r2SCAN+rVV10 run on Rb₂NpI₆ in R-3, No. 148 finished: atomic volume = 44.4 Å³ per atom
r2SCAN+rVV10 run on NiMnS₄ in C2/m, No. 12 finished: net magnetization = 0.00 μ_B/atom